DFT (r2SCAN) run on Al3In3Se4S2, sheet finished: ΔE_mix vs. isostructural 2D In₃Se₂S and 2D Al₃Se₂S = -10.75 meV atom⁻¹
SCAN run on Al₅InSe₄S₂, 2D sheet (remark: doubtful: it includes the strain energy of another functional's geometry) finished: ΔE_mix vs. isostructural 2D In₃Se₂S and 2D Al₃Se₂S = 9.331 meV atom⁻¹